* Hf2VNbN4 (hafnium vanadium niobium nitride) [P3m1, No. 156]: GGA-PBEsol (remark: without LO-TO splitting) top optical phonon 666 cm⁻¹
* ordered Rb0.5K0.5Sr0.75Ca0.25Bi [Fmm2, No. 42]: GGA-PBEsol (remark: without LO-TO splitting) top optical phonon 173 cm⁻¹
* KTiO3 (potassium titanium oxide) [C2/m, No. 12]: MACE-MPA-0 (machine-learned potential) (remark: without LO-TO splitting) top optical phonon 902 cm⁻¹
* HfVI6 (hafnium vanadium iodide) [P-31m, No. 162]: rVV10 (remark: not the ground state; without LO-TO splitting) top optical phonon 199 cm⁻¹